formula & system & theory & remark & change in formation energy at -2% biaxial strain in the (001) plane (charge -2, Fermi level at the valence band top) [meV] \\
\hline
monoclinic hafnium oxide & pair made of indium incorporated on the hafnium sublattice and a hydrogen interstitial defect (In_Hf–H_i), most stable geometry for each charge state & HSE06 & the pair may not be bound; it may have changed its form; not checked against measurements & 314 \\